Formula & Space group & Case & Method & Bader charge of Ag (in the lowest state) [e] & Magnetic moment of Ag (in the lowest state) [μB] & Relaxation volume (in the lowest state) [Å³] & Shortest Ag-N distance (in the lowest state) [Å] \\
\hline
ZrN (zirconium mononitride) & Fm$\bar{3}$m, No. 225 & Ag diffusing by the vacancy mechanism, Zr-site substitutional–vacancy pair, vacancy also on the Zr site & DFT (r2SCAN) & 0.45 & 0.0 & -0.6 & 2.41 \\